| crystal | symmetry | functional | lowest plasma frequency of any direction [eV] | highest plasma frequency of any direction [eV] | plasma frequency along a [eV] | plasma frequency along b [eV] | plasma frequency along c [eV] | root-mean-square Fermi velocity [10⁵ m/s] |
|---|---|---|---|---|---|---|---|---|
| MoRu2 | No. 12 | r2SCAN meta-GGA | 4.98 | 6.33 | 5.11 | 6.33 | 5.19 | 4.74 |